First-principles data

Q: What does DFT-PBE give for Ge4SSeTe2 (No. 10) (remark: doubtful: the gap is so narrow that the bands may be inverted)?
A: The mean electron mass is 0.11 m_e.

Q: What does DFT-PBEsol give for AlB2PAs2 (No. 156)?
A: The mean electron mass is 0.35 m_e.

Q: What does PBE+D3(BJ) give for AlGa3P4 (No. 25) (-3% strain along the [001] axis, no transverse cell relaxation)?
A: The mean electron mass is 0.31 m_e.

Q: What does DFT-PBEsol give for Te2Ta2O9 (No. 43)?
A: The mean electron mass is 0.91 m_e.